Calculated properties

ordered GaTe0.5Se0.5 (space group R3m, No. 160)
functional: PET-OMAD-S+D3(BJ) (machine-learned potential)
lowest Γ-point phonon frequency excluding acoustic modes (imaginary reported as negative): 48.58 cm⁻¹

AlGa3N3Sb (space group P3m1, No. 156)
functional: MACE-MPA-0 (machine-learned potential)
lowest Γ-point phonon frequency excluding acoustic modes (imaginary reported as negative): 38.93 cm⁻¹

C, isolated sheet, +3% uniaxial strain along a shortest lattice vector
functional: r²SCAN
lowest Γ-point phonon frequency excluding acoustic modes (imaginary reported as negative): 886.0 cm⁻¹

ordered Ge0.25Si0.75 (space group P3m1, No. 156), +3% biaxial strain in the (0001) plane
functional: GGA-PBEsol
lowest Γ-point phonon frequency excluding acoustic modes (imaginary reported as negative): 82.69 cm⁻¹

Co5Zn8 (space group I-43m)
functional: PET-OMat-S (machine-learned potential)
lowest Γ-point phonon frequency excluding acoustic modes (imaginary reported as negative): 30.01 cm⁻¹

ScTaO4 (space group I-4m2)
functional: GGA-PBE
lowest Γ-point phonon frequency excluding acoustic modes (imaginary reported as negative): 97.23 cm⁻¹
mean high-frequency relative permittivity: 4.751
long-wavelength refractive index n∞ averaged over polarisation directions: 2.180
double refraction (ne − no): -0.086

NiCoB2 (space group P4/mmm, No. 123)
functional: GGA-PBE
lowest Γ-point phonon frequency excluding acoustic modes (imaginary reported as negative): -87.30 cm⁻¹

Sc3InN4 (space group Pmmm), +4.5% shear strain between [100] and [010]
functional: GGA-PBE
lowest Γ-point phonon frequency excluding acoustic modes (imaginary reported as negative): 118.4 cm⁻¹